With PBEsol with spin–orbit coupling, we obtain for PtBaSb (P-6m2) a superconducting T_c for a Coulomb pseudopotential of 0.10 of 4.4 K and a superconducting T_c for a Coulomb pseudopotential of 0.16 of 2.8 K.